First-principles data

tetragonal Li10P2S12Si [P4_2mc] was studied in mBEEF, where its theoretical smallest direct gap equals 3.149 eV.
Within HSE06+D3, C26H10F2N4S2 [P-1] (at 2 GPa) is found to have a theoretical smallest direct gap of 0.972 eV.